DFT results

BeSnGeO4 (Cm)
functional: r2SCAN meta-GGA
theoretical density: 4.77 g/cm^3
signed distance to the hull of all other phases (positive above): 78 meV/atom
cohesive energy Ec: 5.16 eV per atom

PbCrSiO5 (P-1)
functional: r²SCAN+U
E_f: -2.27 eV per atom

Ba2MnNbO6 (I4/mmm), double counting: following, kelvin: 600
functional: PBEsol+DMFT at 600 K
share of the density of states projected onto magnetic ions at the poorer edge of that gap: 57 %

Eu2PBr (R-3m)
functional: r2SCAN meta-GGA
E_f: -1.82 eV per atom

KMn2VS4 (P2)
functional: r²SCAN+rVV10
theoretical density: 2.65 g/cm^3
signed distance to the hull of all other phases (positive above): 139 meV/atom
cohesive energy Ec: 4.26 eV per atom

CsAs3F10 (Cm), compare: mixture
functional: PBEsol against the same mixture
PBEsol energy relative to the mixture of competing phases: 33 meV/atom

RbNa2BP2 (I4/mmm)
functional: r²SCAN+rVV10
magnetic moment: 0.00 μB per atom

antiperovskite Co3ZnN
functional: PBEsol+Gutzwiller
ratio of the Gutzwiller effective mass to the band mass: 1.32
γ per f.u. (Gutzwiller): 20.4 mJ/(mol K²)
r.m.s. on-site magnetic moment per Cartesian component at the largest-moment site (Gutzwiller method): 1.42 Bohr magnetons

Na3Ti6NbO16 (P21/m)
functional: r²SCAN+rVV10
shear modulus μ: 22 GPa
Young's modulus E: 59 GPa

CaYAlO4 (Aem2)
functional: r2SCAN meta-GGA
E_f: -3.50 eV per atom

TaNF (C2)
functional: r2SCAN meta-GGA
average volume per atom: 13.4 A^3/atom

ScHfC2 (P4/nmm)
functional: r2SCAN meta-GGA
average volume per atom: 12.6 A^3/atom